| crystal | system | theory | product-state bond length of the newly formed Ti–As bond [Å] | product-state bond length of the newly formed Cl–In bond [Å] |
|---|---|---|---|---|
| InAs(110) clean surface | reaction TiCl4 → TiCl3* + Cl* (dissociative adsorption), A = 1.57 nm² per surface cell | r2SCAN+rVV10 | 2.43 | 2.38 |